First-principles data

Ag3Bi2SbSe6 [P-3m1], +3.6% shear strain between [1-100] and [0001] by r2SCAN meta-GGA → energy relative to the unstrained structure 2.103 meV/atom, shearing stress (τ) 0.775 GPa